{"compound": "monoclinic Nb6C5", "method": "SG4", "E_f [eV/atom]": -0.72}
{"compound": "ThOI2", "space_group": "R3m, No. 160", "method": "MS0", "remark": "doubtful: it includes the strain energy of another functional's geometry", "E_f [eV/atom]": -2.40, "experiment": "ThOI2 (phase not stated): formation enthalpy -996.6 kJ/mol (298 K)"}
{"compound": "Ta2TiSiC4", "space_group": "P3m1, No. 156", "method": "r²SCAN", "E_f [eV/atom]": -0.18}
{"compound": "Cu6SnGe", "space_group": "P4/mmm, No. 123", "method": "r²SCAN", "E_f [eV/atom]": 0.06}
{"compound": "BaMgAu2As2", "space_group": "P-3m1, No. 164", "method": "r²SCAN", "E_f [eV/atom]": -0.75}
{"compound": "HoY2O4I", "space_group": "P4/mmm", "method": "r²SCAN", "E_f [eV/atom]": -3.51}
{"compound": "FeNi9Zn2", "space_group": "P4/mmm, No. 123", "method": "r²SCAN", "E_f [eV/atom]": -0.12}
{"compound": "CoAg2Cu2", "space_group": "I4/mmm, No. 139", "method": "HSE", "remark": "doubtful: it includes the strain energy of another functional's geometry", "E_f [eV/atom]": 0.09}
{"compound": "Hf3Ga2", "space_group": "P4/mbm, No. 127", "method": "optB88-vdW", "remark": "doubtful: it includes the strain energy of another functional's geometry", "E_f [eV/atom]": -0.51}
{"compound": "sillimanite (Al2SiO5)", "method": "LAK", "remark": "doubtful: it includes the strain energy of another functional's geometry", "E_f [eV/atom]": -3.26, "experiment": "formation enthalpy -2587.8 kJ/mol (sillimanite, 298 K)"}
{"compound": "Cu3In2", "space_group": "Cmce, No. 64", "method": "r²SCAN", "E_f [eV/atom]": 0.02}
{"compound": "TiWCo4Ag2", "space_group": "P-4m2, No. 115", "method": "HSE", "E_f [eV/atom]": 0.72}
{"compound": "UNiSb", "space_group": "P6_3/mmc, No. 194", "method": "GGA-PBEsol", "E_f [eV/atom]": -0.21}
{"compound": "Ti2As", "space_group": "Pnma, No. 62", "method": "r²SCAN", "E_f [eV/atom]": -0.95}
{"compound": "WNi", "space_group": "Pmma, No. 51", "method": "optB88-vdW", "E_f [eV/atom]": 0.02}
{"compound": "Ta3BC3", "space_group": "Imm2, No. 44", "method": "BEEF-vdW", "E_f [eV/atom]": -0.14}
{"compound": "SrGeCl6", "space_group": "Fm-3m, No. 225", "method": "GGA-PBEsol", "E_f [eV/atom]": -1.34}
{"compound": "RhCo2CuAl4", "space_group": "R-3m, No. 166", "method": "PET-OMat-S (machine-learned potential)", "E_f [eV/atom]": -0.59}
{"compound": "Pt5Au", "space_group": "Cmmm, No. 65", "method": "SevenNet-l3i5 (machine-learned potential)", "E_f [eV/atom]": 0.04}
{"compound": "ScCa2TaO6", "space_group": "Fm-3m, No. 225", "method": "GGA-PBEsol", "E_f [eV/atom]": -3.18}
{"compound": "LaNiNb2O7F", "space_group": "P4/mmm, No. 123", "method": "r²SCAN", "E_f [eV/atom]": -2.80}
{"compound": "KBaBi", "space_group": "P-62m, No. 189", "method": "AM05", "E_f [eV/atom]": -0.76}
{"compound": "Zr4Pd3Au", "space_group": "Pm, No. 6", "method": "GGA-PBEsol", "E_f [eV/atom]": -0.64}
{"compound": "TiTaMn4", "space_group": "P-3m1", "method": "SevenNet-0 (machine-learned potential)", "E_f [eV/atom]": -0.31}